First-principles data

formula  space group  theory  electronic DOS in a window of about ±0.2 eV centered on the Fermi energy [states/eV per atom]
ordered BaPd2As1.5Sb0.5  P-4m2  N12  0.569